First-principles data

formula, symmetry, case, experiment, functional, result
VNbCN, "R3m, #160", biaxially strained by -0.8% in the (0001) plane, -, DFT (r2SCAN), cell parameter a 3.028 Å; cell parameter along the c axis 14.96 Å; mass density 7.123 g/cm3; mean distance to the closest neighbouring atom 2.104 Å; distance from vanadium to the closest atom in its first coordination shell 2.023 Å; maximum first-shell V–neighbour separation r_max 2.203 Å
Li3Mn4NiO8, "C2/m, #12", -, -, PBE+U, cell parameter a 10.28 Å; length of lattice vector b 6.106 Å; cell parameter along the c axis 6.116 Å; angle between the a and c axes of the conventional cell 126.4 deg
Mg4HfSiO8, C2/m, -, -, DFT (PBE), cell parameter a 10.44 Å; length of lattice vector b 5.971 Å; cell parameter along the c axis 6.022 Å; mass density 4.675 g/cm3; mean distance to the closest neighbouring atom 1.913 Å; angle between the a and c axes of the conventional cell 125.2 deg
CoPdNi2Si8, "Cm, #8", under 6 GPa pressure, -, DFT (r2SCAN), cell parameter a 12.63 Å; length of lattice vector b 3.782 Å; cell parameter along the c axis 6.626 Å; mass density 5.392 g/cm3; mean distance to the closest neighbouring atom 2.292 Å; distance from silicon to the closest atom in its first coordination shell 2.267 Å
SbTaAs2Cl2, P-6m2, -, -, PBE+D3(BJ), cell parameter a 3.274 Å; cell parameter along the c axis 13.45 Å; mass density 6.962 g/cm3; mean distance to the closest neighbouring atom 2.759 Å
Al12Sb3PAs8, "Cm, #8", biaxially strained by +1.5% in the (001) plane, -, DFT (PBE), cell parameter a 13.89 Å; length of lattice vector b 12.58 Å; cell parameter along the c axis 7.075 Å; mass density 3.611 g/cm3; mean distance to the closest neighbouring atom 2.502 Å; distance from phosphorus to the closest atom in its first coordination shell 2.414 Å
gallium tantalate (GaTaO4), "P3_121, #152", -, -, DFT (LDA), cell parameter a 5.432 Å; cell parameter along the c axis 11.91 Å; mass density 5.152 g/cm3; mean distance to the closest neighbouring atom 1.816 Å
Hf2CSi, Pmmn, at 6 GPa, -, DFT (r2SCAN), cell parameter a 3.231 Å; length of lattice vector b 5.039 Å; cell parameter along the c axis 7.427 Å; mass density 10.91 g/cm3; mean distance to the closest neighbouring atom 2.324 Å; distance from hafnium to the closest atom in its first coordination shell 2.244 Å
TaNbO5, "P2/m, #10", -, -, DFT (r2SCAN), cell parameter a 6.219 Å; length of lattice vector b 3.787 Å; cell parameter along the c axis 7.341 Å; mass density 6.797 g/cm3; mean distance to the closest neighbouring atom 1.952 Å; angle between the a and c axes of the conventional cell 90.42 deg
Ge2SiC, "Cm, #8", uniaxial [001] strain of +1.5%, -, DFT (r2SCAN), cell parameter a 11.62 Å; length of lattice vector b 3.554 Å; cell parameter along the c axis 6.363 Å; mass density 4.748 g/cm3; mean distance to the closest neighbouring atom 2.078 Å; distance from silicon to the closest atom in its first coordination shell 1.931 Å
wurtzite ZnO, P63mc, +2% uniaxial strain along [0001], "unstrained ZnO (hexagonal (6mm), P63mc): density 5.68 g/cm³ (single crystal); unstrained ZnO (wurtzite, P63mc): a = 3.249, c = 5.207 Å (300 K)", DFT (PBE), cell parameter a 3.267 Å; cell parameter along the c axis 5.412 Å; mass density 5.403 g/cm3; mean distance to the closest neighbouring atom 2.007 Å; distance from zinc to the closest atom in its first coordination shell 2.007 Å; maximum first-shell Zn–neighbour separation r_max 2.020 Å
CaCo2CO, Fmmm, at 2 GPa, -, DFT (PBE), cell parameter a 7.465 Å; length of lattice vector b 8.627 Å; cell parameter along the c axis 8.746 Å; mass density 4.386 g/cm3; mean distance to the closest neighbouring atom 1.994 Å; distance from calcium to the closest atom in its first coordination shell 2.947 Å